- potassium calcium triiodide (Cmcm): SCAN (remark: doubtful: it includes the strain energy of another functional's geometry) energy of formation -1.92 eV/atom
- BaCa3CdTe5 (Cm): HSE06 theoretical band gap 2.16 eV